## SrPd2Ge2 [I4/mmm], (100) surface, 4.4 Å film
optB88-vdW results
remark: doubtful: it includes the strain energy of another functional's geometry
surface energy: 1.1 J m-2

## orthorhombic Ga3In2P5 [Imm2], (100) surface, 8.0 Å thick
PET-OMAD-S (machine-learned potential) results
surface energy: 0.8 J m-2

## rhombohedral CdHg4SeTe4 [R3m], (11-20) surface, 6.8 Å thick
PET-OMAD-S (machine-learned potential) results
surface energy: 0.2 J m-2

## lautite (CuAsS) [Pnma], (010) surface, 3.8 Å film
PBE+D3(BJ) results
remark: doubtful: it includes the strain energy of another functional's geometry
surface energy: 0.6 J m-2

## rhombohedral AlBN2 [R3m], (11-20) surface, 5.7 Å thick
PET-OMat-S (machine-learned potential) results
surface energy: 0.3 J m-2

## cubic EuS [Fm-3m], (110) surface, 6.1 Å thick
r²SCAN results
remark: doubtful: it includes the strain energy of another functional's geometry
surface energy: 1.1 J m-2

## monoclinic AlGaO3 [Cc], (010) surface, 5.6 Å thick
PBE results
remark: doubtful: it includes the strain energy of another functional's geometry
surface energy: 1.1 J m-2

## trigonal VTiZrN3 [P3m1], (11-20) surface, 4.6 Å thick
PBE results
remark: doubtful: it includes the strain energy of another functional's geometry
surface energy: 2.5 J m-2

## TiMo3C2N2 [P-3m1], (11-20) surface, 5.7 Å film
LDA results
surface energy: 3.4 J m-2

## CuPt-ordered GaInSb2, (11-20) surface, 8.9 Å thick
PET-MAD-S 1.6+D3(BJ) (machine-learned potential) results
surface energy: 0.6 J m-2

## trigonal AlGaInP3 [P3m1], (11-20) surface, 7.9 Å thick
r²SCAN results
remark: doubtful: it includes the strain energy of another functional's geometry
surface energy: 0.8 J m-2

## orthorhombic HgAg2Sr [Cmcm], (001) surface, 7.5 Å thick
PET-OMAD-S (machine-learned potential) results
surface energy: 0.7 J m-2